Computed values

lattice diffusion of W in Rh by RPBE (remark: the same calculation in r2SCAN missed its lab check) → substitutional tungsten energy relative to the most stable tungsten state there 0.00 eV, energy of the W–vacancy complex on Rh sites above the most stable W configuration there 1.62 eV
W diffusion along the Σ5 (310)[001] symmetric tilt grain boundary in bcc Mo by RPBE (remark: the same calculation in r2SCAN missed its lab check) → substitutional tungsten energy relative to the most stable tungsten state there 0.00 eV, energy of the W–vacancy complex on Mo sites above the most stable W configuration there 1.84 eV, interstitial or interstitialcy W defect energy, with the most stable W state there as zero 1.97 eV